DFT results

When the point defect V_Ge^{0} in rhombohedral ordered RuGe0.25Si0.75 (space group R3) (pure-element reservoirs, 32-atom supercell) is calculated with PET-OMat-S (machine-learned potential), the energy of formation is 2.23 eV.
We ran PET-OMat-S (machine-learned potential) on the point defect Si_Zn^{0} in trigonal ZnAl2SiO6 (space group P-3m1) (pure-element reservoirs, 40-atom supercell) (remark: doubtful: it includes the strain energy of another functional's geometry) and found that its energy of formation is -0.10 eV.